## the gas-phase dissociative ionization e⁻ + PbCl3 → PbCl2⁺ + Cl + 2 e⁻
B2GP-PLYP-D3(BJ)//ωB97X-D3(BJ) results
remark: not checked against measurements
thermochemical onset at 0 K: 10.94 eV